First-principles data

According to RPBE on rescaled r2SCAN geometries, a freestanding [10-10]-oriented nanowire, 0.42 nm in diameter, of hexagonal titanium (P6_3/mmc) (4 atoms/cell) has an electronic density of states at the Fermi energy, N(EF) of 1.91 states/(eV atom). According to r2SCAN on PBEsol geometries, a random distribution of Ta on the Cu sublattice of cubic copper (Fm-3m) (N_defects/N_sites = 5.8/100) has an electronic density of states at the Fermi energy, N(EF) of 0.37 states/(eV atom).